Sb2SSe2 (R3m), As-on-S substitution, site fraction 1/7 by r2SCAN+D3(BJ) → energy of substitution 1.0 eV
BiMgO3 (R-3), (11-20) slab, t_film = 8.4 Å by LDA (remark: doubtful: it includes the strain energy of another functional's geometry) → γ_surf 1.1 J/m2
Ba2HfSe4 (I4/mmm), (100) surface, 10.2 Å film by PBEsol → γ_surf 0.4 J/m2
La2Cu2Al5Ga (Amm2) by PBEsol → near-Fermi-level density of states (DOS, window half-width ≈ 0.4 eV) 0.297 states/eV per atom, shear modulus (VRH average) 58.62 GPa, Young's modulus (Voigt–Reuss–Hill average) 144.1 GPa, highest Γ-point phonon frequency of the simulation cell 340.2 cm⁻¹, mixing energy relative to LaCuGa3 and LaCuAl3 in the I4mm structure -20.99 meV per atom, Voigt-Reuss-Hill Poisson ratio ν_VRH 0.230
CaLaZn (I4mm), (110) surface, 10.2 Å film by HSE06 → computed band gap E_g 0.0 eV
LaZnPO (P4/nmm) by r2SCAN+rVV10 → formation energy -2.1 eV/atom
MgCa2PAs (Cmc21) by HISS → computed band gap E_g 2.4 eV
W5Nb4 (I4/mmm), (1 0 0) slab, t_film = 4.8 Å by PBEsol+DMFT → max. long-lived d moment (PM state) 0.194 μ_B, maximum short-time (τ = 0) d-shell moment 1.794 μ_B, quasiparticle mass enhancement 1.048
In8GaSn6 (R-3), (0001) surface, 12.7 Å film by HSE06 → WF 4.0 eV
Ag3Ni4Ru (P1) by BEEF-vdW → magnetic moment per atom 0.3 μB/atom
Hg3CdSe2Te2 (Cm) by PBEsol+D3 → computed band gap E_g 0.0 eV
Pd2SrP4 (I4/mmm), (1 0 0) slab, t_film = 6.9 Å by r2SCAN → near-Fermi-level density of states (DOS, window half-width ≈ 0.2 eV) 0.153 states/eV per atom
Pd5Cu4 (I4/mmm) by PET-OMat-S (machine-learned potential) → shear modulus (VRH average) 48.70 GPa, Young's modulus (Voigt–Reuss–Hill average) 132.3 GPa, single-crystal elastic constant C11 233.1 GPa, single-crystal elastic constant C12 94.82 GPa, single-crystal elastic constant C13 141.6 GPa, single-crystal elastic constant C33 180.7 GPa
Mg3N2 (P63/mmc), C-on-N substitution (5-fold site), site fraction 1/28 by HSE06 (remark: doubtful: it includes the strain energy of another functional's geometry) → energy of substitution 4.6 eV
antifluorite Li2O, (1 1 0) slab, t_film = 8.1 Å by HSE06 → computed min. direct gap 4.720 eV
V2Hf2C3 (C2/m), Y-on-Hf substitution, site fraction 1/10 by vdW-DF3-opt2 (remark: doubtful: it includes the strain energy of another functional's geometry) → energy of substitution 1.4 eV
AuCu3La2As4 (C222) by r2SCAN+rVV10 → near-Fermi-level density of states (DOS, window half-width ≈ 0.4 eV) 0.204 states/eV per atom
Co3NiCu2 (P-6m2), (11-20) surface, 6.2 Å film by r2SCAN → magnetic moment per atom 1.0 μB/atom
In4Ir5Fe (P4/mmm) by r2SCAN → B_0 205 GPa
ScSbSe3 (P21/m), sheet, 1 monolayer by r2SCAN+D3(BJ) → formation energy -1.1 eV/atom
CdCa2Sb2 (Cmc21), (0 1 0) slab, t_film = 8.6 Å by HSE06 → ionization potential (IP) 3.5 eV
TiMnFe4 (F-43m), neutral Mn vacancy, 24-atom cell by r2SCAN (remark: doubtful) → near-Fermi-level density of states (DOS, window half-width ≈ 0.4 eV) 0.769 states/eV per atom, spin polarisation near the Fermi level -35.13 %, total spin moment m_s of the cell 43.86 μ_B, largest on-site spin moment 3.682 μ_B
Sr2CoCuP2 (P-6m2), neutral Sr vacancy, 24-atom cell, from the pure elements by PET-OMat-S (machine-learned potential) → E_f 3.0 eV
Sn2SSe (Pmc21) by r2SCAN+rVV10 → computed band gap E_g 0.8 eV